Computed values

With transition-state theory on r²SCAN+rVV10 (no better than guessing on published processes), we obtain for the initial uptake of HfCl4 after the inhibitor trimethoxy(phenyl)silane (100 Pa; a layer with a one-molecule gap in each cell wherever it stays) on clean Cu(111) vs. amorphous SiO₂ with 4.1 OH/nm² (precursor at 10 Pa) (remark: this method missed its lab check on sticking probabilities; first steps on ideal surfaces, not a film's selectivity; one patch of a glass that a learned potential made; the limits are for a further step that takes 1 s or no time; the slab has a lower form; this approach missed its lab check on selectivity) a lower limit of log10 of the uptake-rate ratio Cu(111)/SiO₂ at 150 °C of -3.0, a lower limit of log10 of the uptake-rate ratio Cu(111)/SiO₂ at 250 °C of -5.5, a lower limit of log10 of the uptake-rate ratio Cu(111)/SiO₂ at 350 °C of -7.1, an upper limit of log10(R_Cu(111)/R_SiO₂) for uptake at 150 °C of 0.0, an upper limit of log10(R_Cu(111)/R_SiO₂) for uptake at 250 °C of 0.0 and an upper limit of log10(R_Cu(111)/R_SiO₂) for uptake at 350 °C of 0.0.